- Ga<sub>2</sub>O<sub>3</sub> in the amorphous phase, O atom (bonded to 3 Ga; 2.67 Å from the defect) (the higher in shift of 2 such) at an O vacancy holding two H (charge 0; as two H on metals; the missing O was bonded to 3 Ga; nearest metals Ga at 1.8 Å, Ga at 1.9 Å, Ga at 2.0 Å, Ga at 2.8 Å and Ga at 3.2 Å): r2SCAN (remark: not checked against measurements; a learned potential made the glass; with the core hole its sign may differ) initial-state oxygen 1s core-electron binding energy minus its mean value in the film without defects -0.36 eV, initial-state contribution to the O 1s binding energy shift, referenced to the same atom with no defect present -0.17 eV